At the r2SCAN meta-GGA level, a Zr substitutional on Ti in Si$_{4}$TaTi in C2, no. 5 (1-in-5 replacement) shows a density of states N(E) averaged over approximately E$_{F}$ ± 0.4 eV of 0.390 states/eV per atom.